Computed values

zinc scandium oxide (ZnSc₂O₄) (Fd-3m); DFT-r2SCAN; gravimetric heat capacity (T = 300 K): 0.623 J/g·K
barium strontium indium arsenide (Ba₂SrIn₂As₄) (C2/m), at a temperature of 300 K; r²SCAN+rVV10; percentage ratio of third-order to harmonic forces under classical thermal sampling: 21; percent of heat-carrying phonon scattering due to four-phonon processes: 6; coherence contribution to lattice thermal conductivity in percent: 7
BeCdSn2P4 (I-4), holes; HSE06 with spin–orbit coupling; Seebeck coefficient at 600 K and a carrier concentration of 1e+18 cm⁻³: 582 μV K⁻¹; Seebeck coefficient at 600 K and a carrier concentration of 1e+19 cm⁻³: 386 μV K⁻¹; Seebeck coefficient at 600 K and a carrier concentration of 1e+20 cm⁻³: 207 μV K⁻¹; Seebeck coefficient at 600 K and a carrier concentration of 1e+21 cm⁻³: 86 μV K⁻¹
titanium rhodium arsenide (TiRhAs) (Pnma); HSE06 with spin–orbit coupling; intrinsic carrier conc. (T = 300 K): 6.8e+19 cm⁻³; intrinsic carrier conc. (T = 600 K): 1.7e+20 cm⁻³; intrinsic carrier conc. (T = 900 K): 3.2e+20 cm⁻³